Calculated properties

PET-OMAD-S (machine-learned potential) predicts that Ru₇Pt [P-6m2] has a lowest q = 0 optical phonon frequency ν_opt (minus sign if imaginary) of 61.25 cm⁻¹.
r2SCAN+SOC predicts that W₂Mo₂Si₇Ge [I4mm] (under an applied pressure of 1.5 GPa) has a density of states within about 0.4 eV of the Fermi energy of 0.106 states/eV per atom.
GGA-PBEsol gives NbV₃Pd₈ [C2/m] an a-axis length of 9.011 Å, a b-axis length of 8.214 Å, a c lattice constant of 4.687 Å, a mass density of 10.68 g/cm³, an average nearest-neighbour interatomic distance of 2.668 Å and a ∠(a, c) of the conventional cell of 100.4 degrees.
GGA-PBEsol gives Sn₂AsTe [R-3m] an incompressibility of 59 GPa.
r²SCAN predicts that AgCuF₆ [R-3] (remark: doubtful) has a volume of 12.5 Å^3/atom.
r²SCAN gives PbGe₃O₈ [Cmmm] a heat of formation of -1.57 eV per atom.
BEEF-vdW gives Pb₃SnS₄ [R-3m] a heat of formation of -0.60 eV per atom.
evGW@r2SCAN predicts that Cd₃SnS₂Te₂ [P3m1] (under an applied pressure of 6 GPa) has a calculated smallest valence-to-conduction band gap at the same k-point of 1.398 eV.